Task: estimate the r²SCAN+U result for CoMn2O5 (space group P21).
Answer: formation energy per atom -1.73 eV per atom

Q: What does DFT (r2SCAN) give for Ga2Ti2N (space group P-6m2)?
A: The average volume per atom is 14.1 Å^3/atom.

Q: What does r²SCANh give for AuCuS2 (space group C2/m)?
A: The magnetic moment per atom is 0.00 μB per atom.

Q: What does r²SCAN+rVV10 give for Ru2FeS6 (space group Pca21) (non-spin-polarized)?
A: The average volume per atom is 14.3 Å^3/atom.